When the (110) surface plane of Pd₅MnMg₄ (space group P4/mmm, tetragonal) (4.3 Å thick film) is calculated with r2SCAN (remark: not the ground state; doubtful), the density of states within about 0.2 eV of the Fermi level is 0.356 states/eV per atom.